First-principles data

Q: What does hybrid DFT (HSE06) give for interstitial Mo in Y2Mo4O15 (P21/c) (remark: further charges may be stable)?
A: The transition level ε(3+/2+) measured from the VBM is 3.44 eV, the transition level ε(3+/2+) measured down from the CBM is 1.36 eV, the transition level ε(2+/+) measured from the VBM is 4.21 eV and the transition level ε(2+/+) measured down from the CBM is 0.59 eV.